LAK on r²SCAN geometries gives an O atom (bonded to 3 Ga; 3.51 Å from the defect) at interstitial H (charge +1; as a hydroxyl; nearest metals Ga at 2.4 Å, Ga at 2.5 Å, Ga at 2.7 Å, Ga at 2.7 Å and In at 3.5 Å) in amorphous In-Ga oxide (In:Ga = 1:5) (remark: such values missed their lab check; a learned potential made the glass; includes a lasting rearrangement of the glass) a nuclear quadrupole coupling constant C_Q of ¹⁷O of 4.64 MHz.
r²SCAN gives an O atom (bonded to 1 Ga and 3 Zn; 3.48 Å from the defect) at an O vacancy holding two H (charge 0; as two H on metals; the missing O was bonded to 1 Ga and 3 Zn; nearest metals Zn at 2.0 Å, Ga at 2.2 Å, Zn at 2.3 Å, Zn at 2.3 Å and Ga at 3.3 Å) in a-Ga-Zn-O (cation ratio Ga:Zn = 1:2) (remark: such values missed their lab check; a learned potential made the glass) a nuclear quadrupole coupling constant C_Q of ¹⁷O of 3.41 MHz and a η (EFG) of 0.75.
r²SCAN with semicore states predicts that an O atom (bonded to 2 In and 1 Ga at 1.82 to 2.11 Å) in a-In-Ga-O (cation ratio In:Ga = 3:1) (quenched structure 7, no defects) (remark: such values missed their lab check; a learned potential made the glass) has a nuclear quadrupole coupling constant C_Q of ¹⁷O of 5.43 MHz.
r²SCAN gives an O atom (bonded to 4 In; 3.13 Å from the defect) at an O vacancy holding one H (charge +1; as H on metal; the missing O was bonded to 4 In; nearest metals In at 2.1 Å, In at 2.2 Å, In at 2.3 Å, In at 2.8 Å and In at 3.8 Å) in a-InGaZnO (In:Ga:Zn = 4:1:1) (remark: such values missed their lab check; a learned potential made the glass; the sign means little, as η is near 1) a nuclear quadrupole coupling constant C_Q of ¹⁷O of 2.64 MHz and a η (EFG) of 0.97.
r²SCAN with semicore states predicts that an O atom (bonded to 1 In and 2 Ga at 1.85 to 2.15 Å) in amorphous In-Ga oxide (In:Ga = 2:1) (defect-free, quenched sample 3) (remark: such values missed their lab check; a learned potential made the glass) has a nuclear quadrupole coupling constant C_Q of ¹⁷O of 3.07 MHz.
r²SCAN with semicore states predicts that an O atom (bonded to 3 In at 2.05 to 2.18 Å) in a-In-Zn-O (cation ratio In:Zn = 5:1) (quenched structure 4, no defects) (remark: such values missed their lab check; a learned potential made the glass) has a nuclear quadrupole coupling constant C_Q of ¹⁷O of 5.85 MHz.
LAK on r²SCAN geometries predicts that an O atom (bonded to 1 Ga and 2 Zn; 2.81 Å from the defect) at interstitial H (charge -1; as H on metal; nearest metals Zn at 1.6 Å, Ga at 1.8 Å, Zn at 2.9 Å, Ga at 3.0 Å and Ga at 3.3 Å) in a-InGaZnO (In:Ga:Zn = 1:1:2) (remark: such values missed their lab check; a learned potential made the glass; usually not the lowest form at this charge; includes a lasting rearrangement of the glass) has a nuclear quadrupole coupling constant C_Q of ¹⁷O of 3.91 MHz.
r²SCAN gives an O atom (bonded to 1 In and 2 Ga; 2.84 Å from the defect) at an O vacancy (charge +2; the missing O was bonded to 1 In and 2 Ga; nearest metals In at 1.8 Å, Ga at 2.2 Å, Ga at 2.5 Å, In at 3.2 Å and Ga at 3.5 Å) in a-InGaZnO (In:Ga:Zn = 1:4:1) (remark: such values missed their lab check; a learned potential made the glass; includes a lasting rearrangement of the glass) a nuclear quadrupole coupling constant C_Q of ¹⁷O of 5.36 MHz and a η (EFG) of 0.75.
r²SCAN with semicore states predicts that an O atom (bonded to 2 Ga and 1 Zn at 1.84 to 1.90 Å) in a-Ga-Zn-O (cation ratio Ga:Zn = 2:1) (quenched structure 4, no defects) (remark: such values missed their lab check; a learned potential made the glass) has a nuclear quadrupole coupling constant C_Q of ¹⁷O of 4.01 MHz.
LAK on r²SCAN geometries gives an O atom (bonded to 1 In, 1 Ga and 2 Zn; 2.53 Å from the defect) at interstitial H (charge -1; as H on metal; nearest metals In at 1.8 Å, Zn at 1.9 Å, Ga at 2.7 Å, Zn at 2.8 Å and In at 3.6 Å) in a-InGaZnO (In:Ga:Zn = 2:1:2) (remark: such values missed their lab check; a learned potential made the glass; usually not the lowest form at this charge; includes a lasting rearrangement of the glass) a nuclear quadrupole coupling constant C_Q of ¹⁷O of 2.09 MHz.
LAK on r²SCAN geometries gives an O atom (bonded to 3 Ga; 3.41 Å from the defect) at an O vacancy (charge 0; the missing O was bonded to 3 Ga; nearest metals Ga at 1.5 Å, Ga at 1.7 Å, Ga at 2.4 Å, Ga at 3.1 Å and Ga at 3.4 Å) in a-Ga-Zn-O (cation ratio Ga:Zn = 5:1) (remark: such values missed their lab check; a learned potential made the glass) a nuclear quadrupole coupling constant C_Q of ¹⁷O of 4.54 MHz.
r²SCAN with semicore states gives an O atom (bonded to 1 In, 1 Ga and 1 Zn at 1.82 to 2.09 Å) in a-InGaZnO (In:Ga:Zn = 2:1:3) (quenched structure 7, no defects) (remark: such values missed their lab check; a learned potential made the glass) a nuclear quadrupole coupling constant C_Q of ¹⁷O of 4.83 MHz.